Relaxed structures from a DFT study of these cases:
- Ag on Al's site in Al (Fm-3m)
- dissolved Ag in Al (Fm-3m)
- Ag migration by the vacancy mechanism in Al (Fm-3m)

They can include metastable forms and reference structures, such as a clean host or a free molecule. Learned potentials proposed many of the starting structures, and made any amorphous part.

The perfect supercell (Al108), relaxed in r2SCAN:
108
Lattice="0 0 11.9849 11.9849 0 0 0 11.9849 0" pbc="T T T"
Al 3.989 -0.001 0
Al 7.984 -0.001 0
Al 11.979 -0.001 0
Al 1.992 1.997 0
Al 5.987 1.997 0
Al 9.982 1.996 0
Al 3.989 3.994 0
Al 7.984 3.994 0
Al 11.979 3.994 0
Al 1.992 5.992 0
Al 5.987 5.992 0
Al 9.982 5.992 0
Al 3.989 7.989 0
Al 7.984 7.989 0
Al 11.979 7.989 0
Al 1.992 9.987 0
Al 5.987 9.986 0
Al 9.982 9.986 0
Al 1.992 -0.001 1.998
Al 5.987 -0.001 1.998
Al 9.982 -0.001 1.998
Al 3.989 1.996 1.998
Al 7.984 1.997 1.998
Al 11.979 1.996 1.998
Al 1.992 3.994 1.998
Al 5.987 3.994 1.998
Al 9.982 3.994 1.998
Al 3.989 5.992 1.998
Al 7.984 5.992 1.998
Al 11.979 5.992 1.998
Al 1.991 7.989 1.998
Al 5.987 7.989 1.998
Al 9.982 7.989 1.998
Al 3.989 9.986 1.998
Al 7.984 9.986 1.998
Al 11.979 9.986 1.998
Al 3.989 -0.001 3.995
Al 7.984 -0.001 3.995
Al 11.979 -0.001 3.995
Al 1.992 1.996 3.995
Al 5.987 1.997 3.995
Al 9.982 1.997 3.995
Al 3.989 3.994 3.995
Al 7.984 3.994 3.995
Al 11.979 3.994 3.995
Al 1.992 5.992 3.995
Al 5.987 5.992 3.995
Al 9.982 5.991 3.995
Al 3.989 7.989 3.995
Al 7.984 7.989 3.995
Al 11.979 7.989 3.995
Al 1.992 9.986 3.995
Al 5.987 9.986 3.995
Al 9.982 9.986 3.995
Al 1.992 -0.001 5.993
Al 5.987 -0.001 5.993
Al 9.981 -0.001 5.993
Al 3.989 1.997 5.993
Al 7.984 1.997 5.993
Al 11.979 1.997 5.993
Al 1.992 3.994 5.992
Al 5.987 3.994 5.993
Al 9.981 3.994 5.993
Al 3.989 5.992 5.993
Al 7.984 5.992 5.993
Al 11.979 5.992 5.993
Al 1.992 7.989 5.993
Al 5.987 7.989 5.993
Al 9.981 7.989 5.993
Al 3.989 9.986 5.993
Al 7.984 9.986 5.993
Al 11.979 9.986 5.993
Al 3.989 -0.001 7.99
Al 7.984 -0.001 7.99
Al 11.979 -0.001 7.99
Al 1.992 1.997 7.99
Al 5.987 1.997 7.99
Al 9.982 1.996 7.99
Al 3.989 3.994 7.99
Al 7.984 3.994 7.99
Al 11.979 3.994 7.99
Al 1.992 5.992 7.99
Al 5.987 5.992 7.99
Al 9.982 5.991 7.99
Al 3.989 7.989 7.99
Al 7.984 7.989 7.99
Al 11.979 7.989 7.99
Al 1.992 9.986 7.99
Al 5.987 9.986 7.99
Al 9.981 9.986 7.99
Al 1.992 -0.001 9.987
Al 5.987 -0.001 9.988
Al 9.982 -0.001 9.988
Al 3.989 1.997 9.988
Al 7.984 1.997 9.988
Al 11.979 1.997 9.988
Al 1.992 3.994 9.988
Al 5.987 3.994 9.988
Al 9.982 3.994 9.988
Al 3.989 5.992 9.988
Al 7.984 5.992 9.988
Al 11.979 5.992 9.988
Al 1.992 7.989 9.988
Al 5.987 7.989 9.988
Al 9.982 7.989 9.988
Al 3.989 9.986 9.988
Al 7.984 9.986 9.988
Al 11.979 9.986 9.988
